{"compound": "Sr2AsCl", "space_group": "R-3m, #166", "method": "the Wannier-Mott model (on r²SCAN's masses and permittivity)", "binding energy of the exciton by the Wannier-Mott model [eV]": 0.124, "radius of the exciton by the Wannier-Mott model [Å]": 11.6}
{"compound": "K2LiAlH3F3", "space_group": "R3m", "method": "the Wannier-Mott model (on r²SCAN's masses and permittivity)", "binding energy of the exciton by the Wannier-Mott model [eV]": 0.860, "radius of the exciton by the Wannier-Mott model [Å]": 3.3}
{"compound": "Cs2RbHgH4F", "space_group": "I4/mcm", "method": "the Wannier-Mott model (on r²SCAN's masses and permittivity)", "binding energy of the exciton by the Wannier-Mott model [eV]": 0.417, "radius of the exciton by the Wannier-Mott model [Å]": 5.6}
{"compound": "Pb2CO3I2", "space_group": "P2_1/c, #14", "method": "the Wannier-Mott model (on r²SCAN's masses and permittivity)", "binding energy of the exciton by the Wannier-Mott model [eV]": 0.127, "radius of the exciton by the Wannier-Mott model [Å]": 9.8}
{"compound": "CaSrSi", "space_group": "Pnma, #62", "method": "the Wannier-Mott model (on r²SCAN's masses and permittivity)", "binding energy of the exciton by the Wannier-Mott model [eV]": 0.014, "radius of the exciton by the Wannier-Mott model [Å]": 42.0}
{"compound": "CaCs2GeCl6", "space_group": "Fm-3m, #225", "method": "the Wannier-Mott model (on r²SCAN's masses and permittivity)", "binding energy of the exciton by the Wannier-Mott model [eV]": 0.490, "radius of the exciton by the Wannier-Mott model [Å]": 4.6}
{"compound": "ZnNH3I", "space_group": "C2/m, #12", "method": "the Wannier-Mott model (on r²SCAN's masses and permittivity)", "binding energy of the exciton by the Wannier-Mott model [eV]": 0.263, "radius of the exciton by the Wannier-Mott model [Å]": 7.7}
{"compound": "inverse perovskite BaLiH3", "method": "the Wannier-Mott model (on r²SCAN's masses and permittivity)", "binding energy of the exciton by the Wannier-Mott model [eV]": 0.152, "radius of the exciton by the Wannier-Mott model [Å]": 10.6}
{"compound": "TiZrBa2O6", "space_group": "Fm-3m, #225", "method": "the Wannier-Mott model (on r²SCAN's masses and permittivity)", "binding energy of the exciton by the Wannier-Mott model [eV]": 0.222, "radius of the exciton by the Wannier-Mott model [Å]": 6.3}